Task: estimate the r2SCAN+U result for RbPuMo2O8 (space group P-3m1).
Answer: site moments (Pu) 4.37 μB

Q: What does r2SCAN+rVV10 give for K3LaU2S6 (potassium lanthanum uranium sulfide) (space group C2/m)?
A: The site moments (La) is 0.06 μB and the site moments (U) is 2.56 μB.

Q: What does r2SCAN+U give for NaYPuBr6 (sodium yttrium plutonium bromide) (space group P-31c)?
A: The site moments (Y) is 0.04 μB and the site moments (Pu) is 5.53 μB.

Q: What does r2SCAN give for WCo10B3 (tungsten cobalt boride) (space group Fm-3m)?
A: The site moments (W) is -0.12 μB and the site moments (B) is -0.08 μB.

Task: estimate the r2SCAN result for Zr3Co6Si2 (zirconium cobalt silicide) (space group Im-3m).
Answer: site moments (Zr) -0.17 μB and site moments (Co) 1.02 μB

Task: estimate the r2SCAN+U result for BaEu2VO5 (barium europium vanadium oxide) (space group Immm).
Answer: site moments (Eu) 6.37 μB and site moments (V) 1.36 μB

Task: estimate the r2SCAN result for TiNb2S4 (titanium niobium sulfide) (space group C2/m).
Answer: site moments (Ti) 0.78 μB

Q: What does r2SCAN give for intermetallic TaMnNi6 (space group P4/mmm)?
A: The site moments (Ta) is -0.06 μB and the site moments (Mn) is 3.76 μB.

Q: What does r2SCAN+U+rVV10 give for F6H6LiO2Ti (space group C2/m)?
A: The site moments (Ti) is 0.70 μB.

Task: estimate the r2SCAN+U+rVV10 result for C2H20CuLi2N6O22P6 (space group P-1).
Answer: site moments (Cu) 0.79 μB

Q: What does r2SCAN+rVV10 give for KTl2Pa3S8 (potassium thallium protactinium sulfide) (space group R3m)?
A: The site moments (Pa) is 0.58 μB.

Q: What does r2SCAN give for Th3PuO8 (space group R-3m)?
A: The site moments (Pu) is 3.67 μB.

Task: estimate the r2SCAN+rVV10 result for K4TlPu3Se8 (potassium thallium plutonium selenide) (space group R-3m).
Answer: site moments (Tl) 0.07 μB and site moments (Pu) 4.65 μB

Task: estimate the r2SCAN result for Sc3ZnC (space group Pm-3m).
Answer: site moments (Sc) 0.09 μB, site moments (Zn) 0.15 μB and site moments (C) -0.03 μB

Q: What does r2SCAN+rVV10 give for C40H24CuN6O6 (space group P-1)?
A: The site moments (Cu) is 0.63 μB.

Task: estimate the r2SCAN result for intermetallic TiMnAl2 (space group P4/mmm).
Answer: site moments (Ti) -0.45 μB, site moments (Mn) 3.45 μB and site moments (Al) -0.04 μB